Computed values

When Na3AlGeSe (space group Ima2, No. 46) is calculated with RPBE+D3 (remark: doubtful: it includes the strain energy of another functional's geometry), the formation energy from the elements is -0.50 eV per atom.

We ran PBEsol+D3 on a freestanding sheet of CdI2-type SnSe2 (1L nanosheet) and found that its formation energy from the elements is -0.27 eV per atom.

We ran PBEsol on Sn2PbHgSeTe3 (space group Amm2, No. 38) and found that its formation energy from the elements is -0.27 eV per atom.

We ran PBEsol on In3PAsSb (space group Imm2, No. 44) and found that its formation energy from the elements is -0.12 eV per atom.

We ran PBE on PtSeTe (space group P3m1) and found that its formation energy from the elements is -0.37 eV per atom.

When platinum palladium cobalt germanide (PtPdCo2Ge4) (space group Pm, No. 6) is calculated with PBE, the formation energy from the elements is -0.35 eV per atom.

We ran PBEsol on Ge6SnSi (space group Pm, No. 6) and found that its formation energy from the elements is 0.05 eV per atom.

When InGa6As2Sb5 (space group R3m, No. 160) is calculated with PBEsol, the formation energy from the elements is -0.15 eV per atom.

When Ni2GaBi intermetallic (space group Pmn21, No. 31) is calculated with SevenNet-0 (machine-learned potential), the formation energy from the elements is -0.18 eV per atom.

When Sc2In2AlGaN6 (space group Pm) is calculated with MACE-MPA-0+D3(BJ) (machine-learned potential), the formation energy from the elements is -0.88 eV per atom.

When CuAl (C2/m) is measured, the formation enthalpy is -9.5 kcal/mol, or -0.206 eV/atom (298 K). When CuAl intermetallic (space group R-3m, No. 166) is calculated with r²SCAN, the formation energy from the elements is -0.12 eV per atom.

When LaCe2Ir9 intermetallic (space group R3m, No. 160) is calculated with SCAN (remark: doubtful: it includes the strain energy of another functional's geometry), the formation energy from the elements is -0.65 eV per atom.

When Ga2Al4As2PSb3 (space group Pm, No. 6) is calculated with PBE+D3(BJ), the formation energy from the elements is -0.20 eV per atom.

When SnSi2CGe2 (space group Imm2, No. 44) is calculated with rev-vdW-DF2 (remark: doubtful: it includes the strain energy of another functional's geometry), the formation energy from the elements is 0.21 eV per atom.

Experiment gives B6P (R-3m) a formation enthalpy of -129.7 kJ/mol (298 K, from white phosphorus; uncertainty up to 25 kcal/mol; assumed Debye temperature used, vapour equilibrium). When B6P (space group R-3m, No. 166) is calculated with SCAN (remark: doubtful: it includes the strain energy of another functional's geometry), the formation energy from the elements is -0.33 eV per atom.

We ran LDA on titanium cobalt germanide (TiCoGe) (space group P-62m, No. 189) and found that its formation energy from the elements is -0.69 eV per atom.

We ran SevenNet-l3i5+D3(BJ) (machine-learned potential) on CsKSBr3I3 (space group R3m, No. 160) and found that its formation energy from the elements is -1.01 eV per atom.

When Cd2ZnTe3 (space group Cmc21) is calculated with MACE-MPA-0 (machine-learned potential), the formation energy from the elements is -0.49 eV per atom.

We ran PET-OMat-S (machine-learned potential) on AgGa4 intermetallic (space group Ccce, No. 68) and found that its formation energy from the elements is 0.03 eV per atom.

We ran PBE+D3(BJ) on Ga5AlSb2As4 (space group P1, No. 1) (remark: doubtful: it includes the strain energy of another functional's geometry) and found that its formation energy from the elements is -0.24 eV per atom.

When Be3Zn3Se3Te2S (space group P31m) is calculated with PBEsol, the formation energy from the elements is -0.57 eV per atom.

We ran optB88-vdW on GeSiO4 (space group C2221, No. 20) (remark: doubtful: it includes the strain energy of another functional's geometry) and found that its formation energy from the elements is -2.13 eV per atom.

We ran PBEsol on LiY3S3TeSe (space group P-6, No. 174) and found that its formation energy from the elements is -1.39 eV per atom.

We ran LDA on Ge2SiC3 (space group Cm, No. 8) (remark: doubtful: it includes the strain energy of another functional's geometry) and found that its formation energy from the elements is 0.46 eV per atom.

When TiWAl4 (space group Amm2) is calculated with r²SCAN+SOC (remark: doubtful: it includes the strain energy of another functional's geometry), the formation energy from the elements is -0.23 eV per atom.

When SnPbGeSiO8 (space group Pmmm, No. 47) is calculated with PBEsol, the formation energy from the elements is -1.59 eV per atom.

In experiments on Cu3Al (phase not stated), the formation enthalpy is -16.8 kcal/mol, or -0.182 eV/atom (298 K). When Cu3Al intermetallic (space group P21/m, No. 11) is calculated with PBE+D3 (remark: doubtful: it includes the strain energy of another functional's geometry), the formation energy from the elements is -0.13 eV per atom.

We ran PBE on gallium aluminum arsenide (GaAl3As4) (space group Cm, No. 8) (remark: doubtful: it includes the strain energy of another functional's geometry) and found that its formation energy from the elements is -0.43 eV per atom.

We ran PBEsol on scandium indium nitride (ScInN2) (space group R-3m, No. 166) (remark: doubtful: it includes the strain energy of another functional's geometry) and found that its formation energy from the elements is -0.94 eV per atom.

We ran LDA on beryllium lanthanum yttrium oxide (Be2LaYO5) (space group Cc, No. 9) (remark: doubtful: it includes the strain energy of another functional's geometry) and found that its formation energy from the elements is -3.51 eV per atom.

We ran MACE-MPA-0 (machine-learned potential) on ZnInAl3 intermetallic (space group P-1, No. 2) and found that its formation energy from the elements is 0.11 eV per atom.

When ilmenite-type ZnSnO3 (space group R-3, No. 148) is calculated with SevenNet-0 (machine-learned potential), the formation energy from the elements is -1.55 eV per atom.